DFT results

crystal, symmetry, system, functional, result, experimental value
bcc In (111), -, 6.6 Å thick layer, PBE, γ_surf 0.34 J/m2, In (I4/mmm): mean surface energy = 0.63 J/m² (generally measured just below the melting point)
ordered Ge1.5Sn1.5N4, P-6, -, PET-OMat-S+D3(BJ) (machine-learned potential), shear modulus (VRH average) 50.99 GPa; Hill-averaged Young's modulus 126.7 GPa; C11 132.3 GPa; C12 58.41 GPa; C13 26.06 GPa; C33 268.5 GPa, -
ordered MoS0.75Se0.5Te0.75, Cm, "point defect Bi_Te (site 3 of 3), on 1 of 6 sublattice sites", PBE+D3(BJ), computed E_gap (HOMO-LUMO) 0.000 eV; computed largest eigenvalue gap in the neighborhood of the Fermi level 0.201 eV, -
TaTi2Se6, C2/m, -, r2SCAN+rVV10, mean atomic volume 22.1 A^3/atom, -
ScRh3B, Pm-3m, -, PBEsol, density of states N(E) averaged over approximately EF ± 0.4 eV 0.513 states/eV per atom, -
L12 TiPd3, -, -, PBEsol, density of states N(E) averaged over approximately EF ± 0.4 eV 0.361 states/eV per atom, -
CuPt-ordered In0.5Ga0.5Sb (11-20), -, 4.5 Å thick layer, MACE-MPA-0 (machine-learned potential), γ_surf 0.34 J/m2, -
Ag2Cd (001), Immm, 4.5 Å thick layer, PBE, γ_surf 0.85 J/m2, -